[BEEF-vdW] Sr3Ga2As4 (C2/m, #12), uniaxial strain ∥ [010]: +1%, transverse dimensions constant: density of states within about 0.2 eV of the Fermi energy = 0.081 states/eV per atom
[LAK] HgMg4O5 (I4/mmm, #139): density of states within about 0.2 eV of the Fermi energy = 0.034 states/eV per atom
[TPSS] Zr2Co2Sn (P4/mbm, #127): density of states within about 0.2 eV of the Fermi energy = 0.782 states/eV per atom
[LDA] AgCuPS4 (I-4, #82), +1.5% biaxial strain in (001), no Poisson relaxation (remark: doubtful: the average over energy may be far from the value at the Fermi level itself, and can even change the other way): density of states within about 0.2 eV of the Fermi energy = 0.619 states/eV per atom
[rVV10] PbSi7C2 (Cm, #8): density of states within about 0.2 eV of the Fermi energy = 0.057 states/eV per atom
[HSE12s+SOC] ScAsSb (P4/nmm, #129) (remark: doubtful): density of states within about 0.2 eV of the Fermi energy = 0.568 states/eV per atom
[r2SCAN] ScPdSn2 (P4/nmm, #129), lattice parameters set to GdPdSn2 values: density of states within about 0.2 eV of the Fermi energy = 0.557 states/eV per atom
[r²SCAN+D3(BJ)] Ca2Pd2Zn (Immm, #71), strained +1.8% in shear between [010] and [100]: density of states within about 0.2 eV of the Fermi energy = 0.394 states/eV per atom, E(ε) − E(0) = 0.770 meV atom⁻¹, shear stress = 0.684 GPa
[MS-B86bl] rock-salt GaTe (Fm-3m, #225): density of states within about 0.2 eV of the Fermi energy = 0.379 states/eV per atom, average Fermi velocity = 12.06 10⁵ m/s
[SOGGA] Ru6CoNi3 (P4mm, #99), (001)-plane biaxial strain: -3.6%: density of states within about 0.2 eV of the Fermi energy = 1.301 states/eV per atom, spin polarization near E_F = -3.07 %
[TM] Fe4Al3Ge (P4/mmm, #123): density of states within about 0.2 eV of the Fermi energy = 0.921 states/eV per atom, spin polarization near E_F = -57.73 %, largest atomic spin magnetic moment = 0.709 μ_B
[MS-PBEl] TiAgAl3 (P3m1, #156): density of states within about 0.2 eV of the Fermi energy = 0.590 states/eV per atom
[r²SCAN+rVV10] PdNb2Te6 (C2/m, #12), uniaxial strain ∥ [010]: -4.5%, transverse dimensions constant: density of states within about 0.2 eV of the Fermi energy = 0.214 states/eV per atom, E(ε) − E(0) = 17.04 meV atom⁻¹, uniaxial normal stress (compression negative) = -4.852 GPa
[BEEF-vdW] CaScSeS (R3m, #160), lattice parameters set to CaYSeS values: density of states within about 0.2 eV of the Fermi energy = 0.591 states/eV per atom, average Fermi velocity = 3.628 10⁵ m/s
[r2SCAN] TaAu5 (P4/mmm, #123), -1.5% uniaxial strain parallel to [100]: density of states within about 0.2 eV of the Fermi energy = 0.436 states/eV per atom, E(ε) − E(0) = 1.385 meV atom⁻¹, uniaxial normal stress (compression negative) = -1.416 GPa
[PBEsol] rhombohedral Bi, (10-10)-plane biaxial strain: -2% (remark: doubtful: this method may have relaxed the cell to another structure than the given one): density of states within about 0.2 eV of the Fermi energy = 0.109 states/eV per atom, E(ε) − E(0) = 2.789 meV atom⁻¹, avg. in-plane stress (+ = tension) = -0.345 GPa